## pyroxene NaGe2VO6
r²SCAN results
energy of formation: -2.1 eV per atom

## dicalcium stannate [Pbam, No. 55]
PBE0 results
energy of formation: -2.5 eV per atom

## AlSiCN [P3m1, No. 156]
r²SCAN+rVV10 results
energy of formation: -1.0 eV per atom

## TlZr3O [Pm-3m, No. 221]
r²SCAN results
energy of formation: -1.1 eV per atom

## HgBe2Se3 [Cc]
HSE06 results
energy of formation: -0.7 eV per atom

## ZrSc4N4 [R-3m, No. 166]
r²SCAN results
energy of formation: -1.9 eV per atom

## SnGa2O4F2 [Pnma, No. 62]
HSE06 results
energy of formation: -2.1 eV per atom

## Pt3Ge2 [Cmcm, No. 63]
r²SCAN results
energy of formation: -0.4 eV per atom

## InVTi2 [P4/mmm, No. 123]
r²SCAN results
energy of formation: -0.2 eV per atom

## LiHf4Te8 [C2/m]
r²SCAN results
energy of formation: -1.0 eV per atom

## P [C2/m]
HSE06+D3 results
energy of formation: 0.3 eV per atom
lab value: P (red): formation enthalpy = -17.6 kJ/mol (298.15 K)

## ZnPd5P [P4/mmm, No. 123]
r²SCAN results
energy of formation: -0.5 eV per atom

## Li4Ca3P4 [Immm]
r²SCAN results
energy of formation: -1.1 eV per atom

## sodalite-type Al6Sr4O12Se
r²SCAN+rVV10 results
energy of formation: -3.3 eV per atom

## CsCl-type MgNd
r²SCAN+rVV10 results
energy of formation: -0.1 eV per atom

## Zn2NBr [Pna21]
r²SCAN results
energy of formation: -0.5 eV per atom

## HgC4F6 [P-1]
optB86b-vdW results
energy of formation: -0.8 eV per atom

## FeMnY2O6 [P2_1/c, No. 14]
r²SCAN+U results
energy of formation: -3.0 eV per atom

## NiVP [Pnma, No. 62]
r²SCAN results
energy of formation: -0.8 eV per atom

## Bi2O5S [P1, No. 1]
r²SCANh results
energy of formation: -1.3 eV per atom

## Li3Mn3Ti2O10 [P-1]
r²SCAN+U results
energy of formation: -2.5 eV per atom

## RuCu3O6 [R-3, No. 148]
r²SCAN results
energy of formation: -0.8 eV per atom

## Ca4Os6O19 [I23]
r²SCAN results
energy of formation: -1.8 eV per atom

## Hg3Se2S [Cc, No. 9]
r²SCAN+rVV10 results
energy of formation: -0.2 eV per atom

## La3CSb [P6_3/mmc, No. 194]
r²SCAN results
energy of formation: -0.8 eV per atom

## Cr2Tb2C3 [C2/m, No. 12]
r²SCAN results
energy of formation: -0.4 eV per atom

## Cr2ScTlO8 [C2/m, No. 12]
r²SCAN+U results
energy of formation: -2.1 eV per atom

## InY [Cmcm, No. 63]
r²SCAN results
energy of formation: -0.6 eV per atom

## KAuSe2 [P4/mbm]
r²SCAN results
energy of formation: -0.7 eV per atom

## FeCo2Se4 [C2/m, No. 12]
r²SCAN results
energy of formation: -0.3 eV per atom

## Cd4CaLi8 [I4/mmm, No. 139]
r²SCAN results
energy of formation: -0.2 eV per atom

## rubidium hexatitanate [C2/m, No. 12]
r²SCANh results
energy of formation: -3.2 eV per atom